Computed values

compound, space group, theory, magnetization M [μB/atom]
MnZr4P6O24, "R-3, no. 148", r2SCAN+U, 0.1